First-principles data

According to HSE06, Rh on Sn's site in rutile SnO2 (P42/mnm) (charge 0, spin 1/2, about D2h symmetry, nucleus: Sn with 6 O at 2.06 to 2.07 Å, 3.7 Å from the atom with the most spin, mean of 4 alike) (remark: the isotropic part lacks core polarization) has an isotropic ¹¹⁹Sn hyperfine coupling a of 5.45 MHz and an axial ¹¹⁹Sn hyperfine coupling b (A∥ = a + 2b) of 0.36 MHz.